Compound	Space group	Method	Remark	Result
Ca2TeCl2	P-3m1	r²SCAN	doubtful	hole effective mass (harmonic mean over directions) 0.650 m₀
hexagonal InGaAlP₃	P6₃mc, No. 186	r²SCAN	-	hole effective mass (harmonic mean over directions) 0.327 m₀
cubic Na₂LiMoF₆	Fm3̄m, No. 225	r²SCAN	doubtful	hole effective mass (harmonic mean over directions) 5.470 m₀
monoclinic La₂Ti₂O₇	C2/m, No. 12	PBEsol	doubtful	hole effective mass (harmonic mean over directions) 1.553 m₀
rhombohedral CsNa₂LaCl₆	R3, No. 146	HSE06	doubtful	hole effective mass (harmonic mean over directions) 2.865 m₀
LiBaBi	P-6m2	r²SCAN	doubtful	hole effective mass (harmonic mean over directions) 0.161 m₀
Rb4H3I	Pm-3m	mTASK	-	hole effective mass (harmonic mean over directions) 3.669 m₀
Hf3S5Se	R3	rVV10	-	hole effective mass (harmonic mean over directions) 0.670 m₀; modulus of rigidity (Hill average) 24.78 GPa; VRH-averaged elastic modulus E 61.19 GPa; elastic constant C11 133.0 GPa; elastic constant C12 26.35 GPa